{"compound": "MgNiAl2", "space_group": "Cmcm", "method": "r²SCAN", "magnetic moment per atom [μB per atom]": 0.0}